Calculated properties

Within r2SCAN, the (100) surface of InY₄Se₃ [I4/mmm] (11.6 Å thick) (remark: doubtful) is found to have a density of states within about 0.2 eV of the Fermi energy of 0.311 states/eV per atom. AlFe₅Si₄ [P4/mmm] was studied in r2SCAN, where its density of states within about 0.2 eV of the Fermi energy equals 0.230 states/eV per atom. The (010) surface of Au₂La₃Si₄ [C2/m] (6.4 Å thick) was studied in PBEsol, where its density of states within about 0.2 eV of the Fermi energy equals 0.683 states/eV per atom. A 2D slab of SnWS₂Se₂ [Cm] (3L) was studied in LDA, where its density of states within about 0.2 eV of the Fermi energy equals 0.321 states/eV per atom. EuCsS₂ [R3̄m] was studied in PBEsol+SOC, where its density of states within about 0.2 eV of the Fermi energy equals 1.053 states/eV per atom, its highest spin magnetic moment among all atomic sites equals 6.161 μ_B and its largest magnitude of the atomic orbital moment μL equals 0.849 μ_B. PdIr₂Cr [R3̄m] was studied in r2SCAN, where its density of states within about 0.2 eV of the Fermi energy equals 0.828 states/eV per atom and its average band velocity magnitude at EF equals 5.044 10⁵ m/s. Within MVS, the (100) surface of Ga₂MoNb₂ [P4/mbm] (10.1 Å thick) is found to have a density of states within about 0.2 eV of the Fermi energy of 0.631 states/eV per atom. The (110) surface of PdAgZn2 [Fm-3m] (4.3 Å film) was studied in HSE06 (remark: doubtful), where its density of states within about 0.2 eV of the Fermi energy equals 0.248 states/eV per atom. Within HSE06, a thin film exposing the (112̄0) face of PdMg₃ (about 12 Å thick, with gold in place of the outermost magnesium) (remark: doubtful) is found to have a density of states within about 0.2 eV of the Fermi energy of 0.307 states/eV per atom. ZnAuPd₂ [Fm3̄m] was studied in HSE03, where its density of states within about 0.2 eV of the Fermi energy equals 0.193 states/eV per atom and its average band velocity magnitude at EF equals 9.549 10⁵ m/s. Within HISS, the (100) surface of Mn3Ga2Al2 [C2/m] (8.1 Å film) is found to have a density of states within about 0.2 eV of the Fermi energy of 0.393 states/eV per atom, a degree of spin polarisation around EF of -35.85 % and a highest spin magnetic moment among all atomic sites of 4.245 μ_B. Within PBEsol, the (11-20) surface of AgCu3Ni2Sn2 [R-3m] (8.6 Å film) is found to have a density of states within about 0.2 eV of the Fermi energy of 0.454 states/eV per atom. Within r2SCAN+SOC, SrLa7 [Immm] is found to have a density of states within about 0.2 eV of the Fermi energy of 1.547 states/eV per atom. Within PBEsol, the (101̄0) surface of Sn₃Ni₂RhSc₃ [P6̄2m] (6.3 Å thick) is found to have a density of states within about 0.2 eV of the Fermi energy of 0.775 states/eV per atom. The (001) surface of Al₆Ta [I4/mmm] (14.3 Å thick) was studied in PBEsol, where its density of states within about 0.2 eV of the Fermi energy equals 0.574 states/eV per atom. Within PBEsol, triiron aluminide [P6₃/mmc] is found to have a density of states within about 0.2 eV of the Fermi energy of 0.815 states/eV per atom, a degree of spin polarisation around EF of 5.22 % and a highest spin magnetic moment among all atomic sites of 2.161 μ_B. As measured, Fe3Al (bcc, CsCl superlattice) has an ordered moment of 2.14 μB (for Fe, Fe II site). Within r2SCAN, the (100) surface of SnRu₂Mg₂ [P4/mbm] (13.2 Å thick) is found to have a density of states within about 0.2 eV of the Fermi energy of 0.850 states/eV per atom. A thin film exposing the (100) face of GaAg₂BaGe (slab thickness of about 9 Å, surface indexed in the ordered cell) was studied in r2SCAN, where its density of states within about 0.2 eV of the Fermi energy equals 0.584 states/eV per atom. The (110) surface of Sc3ZrPd2 [P4/mmm] (9.3 Å film) was studied in r2SCAN (remark: doubtful), where its density of states within about 0.2 eV of the Fermi energy equals 0.744 states/eV per atom. ZnPd₂Mg₆ [P3̄m1] was studied in HISS, where its density of states within about 0.2 eV of the Fermi energy equals 0.222 states/eV per atom. The (110) surface of Mo₄Ta₅ [I4/mmm] (13.6 Å thick) was studied in LDA, where its density of states within about 0.2 eV of the Fermi energy equals 0.808 states/eV per atom. The (100) surface of Sr2Ga3 [Fdd2] (7.8 Å film) was studied in HSE06, where its density of states within about 0.2 eV of the Fermi energy equals 0.488 states/eV per atom. The (100) surface of Cu₅Pd [Cmmm] (5.5 Å thick) was studied in r2SCAN, where its density of states within about 0.2 eV of the Fermi energy equals 0.297 states/eV per atom. Within HSE06, WNbHfC₃ [P3m1] is found to have a density of states within about 0.2 eV of the Fermi energy of 0.276 states/eV per atom. A 2D slab of SnPd₅Te₂ [I4/mmm] (1-layer-thick film) was studied in TASK, where its density of states within about 0.2 eV of the Fermi energy equals 0.384 states/eV per atom. Within PBEsol, Ag₄AuBa₅ [P4/mmm] is found to have a density of states within about 0.2 eV of the Fermi energy of 0.853 states/eV per atom. The (110) surface of Rh₃MnTi₄ [P4/mmm] (4.2 Å thick) was studied in r2SCAN, where its density of states within about 0.2 eV of the Fermi energy equals 0.777 states/eV per atom. ZrHfS₂Te₂ [C2/m] was studied in HSE06+D3(BJ), where its density of states within about 0.2 eV of the Fermi energy equals 0.066 states/eV per atom. The (101̄0) surface of CuAg₃ [R3̄m] (8.1 Å thick) was studied in PBEsol, where its density of states within about 0.2 eV of the Fermi energy equals 0.308 states/eV per atom. Within PBEsol, a (110) film of Ba2ZnIn (about 14 Å thick, with Ca for the outermost Ba) is found to have a density of states within about 0.2 eV of the Fermi energy of 0.792 states/eV per atom. Within r2SCAN+D3(BJ), the (100) surface of Hf5N4 [I4/m] (7.1 Å film) is found to have a density of states within about 0.2 eV of the Fermi energy of 0.492 states/eV per atom. Within PBEsol, a thin film exposing the (112̄0) face of RhKF₆ (thickness t ≈ 8 Å) is found to have a density of states within about 0.2 eV of the Fermi energy of 0.928 states/eV per atom, a degree of spin polarisation around EF of -100 % and a highest spin magnetic moment among all atomic sites of 1.025 μ_B.